PET-OMAD-S (machine-learned potential) predicts that PbSnSi4C5Ge [Cm] has a Voigt–Reuss–Hill shear modulus of 78.56 GPa, a VRH Young's modulus of 199.0 GPa, a maximum zone-centre vibrational frequency of the computational cell of 764.0 cm⁻¹, a polycrystalline Poisson's ratio ν (Hill average) of 0.267, a polycrystalline longitudinal elastic wave velocity vl of 6.560 km s⁻¹ and a speed of sound (shear waves, polycrystal) of 3.701 km s⁻¹.